{"formula": "Be2BC", "sg": "R-3m", "xc": "r²SCAN+rVV10", "total magnetic moment per atom [μB/atom]": 0.0}
{"formula": "BaSe2", "sg": "C2/c", "xc": "r2SCAN", "total magnetic moment per atom [μB/atom]": 0.0}
{"formula": "ordered MnGa0.6Al0.4", "sg": "P4/mmm", "xc": "r2SCAN", "total magnetic moment per atom [μB/atom]": 0.0}
{"formula": "LaCu2In", "sg": "Fm-3m", "xc": "r2SCAN", "total magnetic moment per atom [μB/atom]": 0.0}
{"formula": "P8O17", "sg": "P1", "xc": "r²SCAN+D4", "total magnetic moment per atom [μB/atom]": 0.0}
{"formula": "MgCoGe2", "sg": "Cmcm", "xc": "r2SCAN", "total magnetic moment per atom [μB/atom]": 0.0}
{"formula": "Ho3Au3Bi4", "sg": "I-43d", "xc": "PBE", "remark": "4f moments left out", "total magnetic moment per atom [μB/atom]": 0.0}
{"formula": "Bi4Be3O3", "sg": "P321", "xc": "r²SCAN+rVV10", "total magnetic moment per atom [μB/atom]": 0.0}
{"formula": "NaRhZn2P", "sg": "P4/nmm", "xc": "r²SCAN+rVV10", "total magnetic moment per atom [μB/atom]": 0.0}
{"formula": "LiNbO3-type magnesium titanate", "xc": "r²SCANh", "total magnetic moment per atom [μB/atom]": 0.0}
{"formula": "LuMnSi", "sg": "Pnma", "xc": "r2SCAN", "total magnetic moment per atom [μB/atom]": 0.0}
{"formula": "Sr2FeO4", "sg": "I4/mmm", "xc": "r²SCAN+U", "remark": "the magnetic order is undecided", "total magnetic moment per atom [μB/atom]": 0.6}
{"formula": "Cs4BiSbCl12", "sg": "R-3m", "xc": "r²SCAN+rVV10", "total magnetic moment per atom [μB/atom]": 0.0}
{"formula": "cesium hexafluorosilicate (Cs2SiF6)", "sg": "Fm-3m", "xc": "r²SCAN0", "total magnetic moment per atom [μB/atom]": 0.0}
{"formula": "CuScP2Se6", "sg": "P-31c", "xc": "r2SCAN", "total magnetic moment per atom [μB/atom]": 0.0}
{"formula": "ThMn2SnC", "sg": "Cmcm", "xc": "r2SCAN", "total magnetic moment per atom [μB/atom]": 0.0}